DFT results

formula  symmetry  case  functional  remark  result
trigonal HfSnPtSe₆  #149  -  r2SCAN  doubtful: it includes the strain energy of another functional's geometry  formation energy -0.76 eV per atom
tetragonal NaGaSe₂  #122  -  HSE06  -  formation energy -0.99 eV per atom
Hf3N4  R-3m  -  PBEsol  without LO-TO splitting  highest zone-center phonon 729 cm⁻¹
tetragonal MgZn₂S₂Se  #119  shear strain of +1.5% between the [110] and [001] directions  PBEsol  -  lowest optical phonon at the zone centre (negative if imaginary) 70.91 cm⁻¹; mean lattice thermal conductivity at 300 K 12.03 W/(m K); lattice thermal conductivity across the c axis at 300 K 13.38 W/(m K); mean lattice thermal conductivity at 300 K with a single isotope of each element 12.41 W/(m K)
Ti4BC3  Cm  -  PBEsol  -  formation energy -0.63 eV per atom
tetragonal MgGa₂GeN₄  #121  -  BEEF-vdW  without LO-TO splitting  highest zone-center phonon 676 cm⁻¹
monoclinic SrPb₅Te₆  #12  in the SrCa₅Te₆ lattice  HSE06  without LO-TO splitting  highest zone-center phonon 137 cm⁻¹
tetragonal BaSr₃Ni₄Si₄  #107  under 1 GPa pressure  PET-MAD-S 1.6 (machine-learned potential)  -  volume 23.7 Å³ per atom